PBE0 run on Sn4Ge3Si5 (Cm), neutral Si vacancy (site 1 of 5), 36-atom cell (remark: doubtful: the step to a band edge, which was taken from another method's bands, may not hold here) finished: calculated E_LUMO − E_HOMO = 0.000 eV